crystal, system, theory, remark, change in electron barrier height at the top interface relative to the stoichiometric interface [eV]
zero-bias MIM junction of FE Hf0.5Zr0.5O2(001) (Pca2_1) with W(110) on both sides, "8 cation planes thick, ordered alloy, bcc W strained to fit the film, abrupt single-domain model, polarization counted from cubic fluorite, with Al in place of all the outermost cations and 1/2 O removed for each outermost cation at its top interface, polarized away from the top interface", PBEsol on r²SCAN+rVV10 geometries, not checked against measurements, 0.85
short-circuited TiN(111)/Pca2_1-Hf0.5Zr0.5O2(001)/TiN(111) heterostructure with each electrode terminated by its Ti plane, "8 cation planes thick, ordered alloy, rock-salt TiN strained to fit the film, abrupt single-domain model, polarization counted from cubic fluorite, with 1 O removed for each outermost cation at its top interface, polarized away from the top interface", LDA on r²SCAN+rVV10 geometries, not checked against measurements; the film became distorted at an interface; the reference film became distorted at an interface, 0.15